When the reaction Ru(dmbd)(CO)3* → Ru(CO)3* + dmbd* on Ru(0001) precovered with 0.6 dmbd per nm² (1.59 nm² cell, dmbd: 2,3-dimethylbutadiene) is calculated with rev-vdW-DF2 (remark: DFT didn't follow the whole path), the Ru-C distance in the transition state (breaking bond) is 2.16 Å, the magnitude of the transition state's imaginary frequency (rigid slab) is 69 cm-1, the net Bader charge on the adsorbate in the transition state is -1.55 e and the zero-point correction to the forward barrier is -0.06 eV.